Q: What does r²SCAN+rVV10 give for a film of MgF2(110) on Ag2O3(110)?
A: The work of interfacial separation is 0.507 J/m^2, the minimum atom–atom distance between film and substrate is 2.07 Å and the potential step due to the interface dipole is 0.439 eV.